Calculated properties

[PBEsol ΔSCF on r²SCAN+rVV10 geometries] pristine iridium (111) substrate, Mo atom (in ClMoO2; bonded to 2 O and Cl, and to Ir of the surface) of the adsorbed product of the step MoO2Cl2 → MoO2Cl* + Cl*, coverage 0.98 per nm² (remark: not checked against measurements; the product may have lower forms; less sure for a transition metal in a compound): work-function-corrected Mo 3d5/2 BE shift (adsorbate-free surface Φ added) relative to Mo coordinated by 2 O and 2 Cl in gas-phase MoO2Cl2 = -4.05 eV
[rev-vdW-DF2] the reaction NH2* → NH* + H* on Rh(111) precovered with 7.9 NH per nm², 1.01 nm² cell (remark: this method missed its lab check on clean surfaces' barriers; the barrier may be too high, as the path starts above the reactants' lowest state): reverse activation barrier from the separately adsorbed products = 0.85 eV, transition-state energy relative to that on the clean surface, both referenced to the gas phase = 1.55 eV
[HSE06] alpha-aluminum oxide, molybdenum substitutional on aluminum (MoAl), in its lowest form at each charge (remark: not checked against measurements): trap level Et − Ev (+1/0) = 3.46 eV, pressure derivative of the (+1/0) level position above the valence-band maximum = 7 meV/GPa, ∂(E_CBM − ε(+1/0))/∂P = 44 meV/GPa
[optB88-vdW//rev-vdW-DF2] W(CH3)Cl4 adsorbed on the W(110) surface (remark: the same calculation in rev-vdW-DF2 missed its lab check): formation energy taking W(s), CH4(g), HCl(g) and H2(g) as the reference states = -5.12 eV